reaction Ru(CH2CHCHCH2)(PhEt)* → Ru(PhEt)* + CH2CHCHCH2* on Ru(0001) precovered with 5.0 O per nm², 1.59 nm² cell, PhEt: ethylbenzene by rev-vdW-DF2 (remark: the barrier may be far too high, as the path may not begin at the reactant's lowest pose; DFT didn't follow the whole path) -> Ru-C bond length in the transition state (breaking bond) 3.28 angstrom, ν‡ (magnitude of the imaginary frequency, fixed slab) 37 cm^-1, total net Bader charge of the adsorbed species in the TS geometry -0.12 e, ZPE correction to the forward barrier -0.02 eV